Task: estimate the PBEsol result for Ag4SnSb (space group #99) (remark: without LO-TO splitting).
Answer: highest zone-center phonon frequency 152 cm-1